Within DFT (r2SCAN), hexagonal Hf2Ta3NbN6 (space group P-6m2) is found to have an average DOS within approximately ±0.4 eV of the Fermi level of 0.263 states/eV per atom. trigonal Ti2CB (space group P-3m1) was studied in DFT-PBEsol, where its average DOS within approximately ±0.4 eV of the Fermi level equals 0.368 states/eV per atom, its arithmetic mean of the Voigt and Reuss shear moduli equals 143.5 GPa, its modulus of elasticity (Hill average) equals 353.8 GPa, its single-crystal elastic constant C11 equals 413.4 GPa, its single-crystal elastic constant C12 equals 114.8 GPa and its single-crystal elastic constant C13 equals 142.8 GPa. Sc2ZrTiAg8 (space group I4/mmm) was studied in DFT-PBEsol, where its average DOS within approximately ±0.4 eV of the Fermi level equals 0.470 states/eV per atom, its degree of spin polarisation around E_F equals 10.10 %, its arithmetic mean of the Voigt and Reuss shear moduli equals 32.22 GPa, its modulus of elasticity (Hill average) equals 88.55 GPa, its maximum zone-centre vibrational frequency of the computational cell equals 240.5 cm⁻¹ and its largest on-site spin moment equals 0.632 μ_B. Within DFT (LDA), tetragonal Mo2RuIr5Al4 (space group I4/mmm) (-0.8% uniaxial strain along [100]) is found to have an average DOS within approximately ±0.4 eV of the Fermi level of 0.330 states/eV per atom. orthorhombic MnFeCo6B4 (space group Amm2) was studied in rev-vdW-DF2, where its average DOS within approximately ±0.4 eV of the Fermi level equals 0.942 states/eV per atom, its degree of spin polarisation around E_F equals -34.76 % and its largest on-site spin moment equals 2.412 μ_B. Within AM05, orthorhombic ZrPdZn2 (space group Imm2) is found to have an average DOS within approximately ±0.4 eV of the Fermi level of 0.440 states/eV per atom. cubic Al4P3N (space group Pm-3m) was studied in TM, where its average DOS within approximately ±0.4 eV of the Fermi level equals 0.234 states/eV per atom. Within DFT (r2SCAN), orthorhombic V6Mo3TiCr2 (space group Immm) is found to have an average DOS within approximately ±0.4 eV of the Fermi level of 1.117 states/eV per atom, a maximum zone-centre vibrational frequency of the computational cell of 310.6 cm⁻¹ and an E_mix (ref. V2MoCr and V2MoTi, both Fm-3m) of 4.010 meV/atom.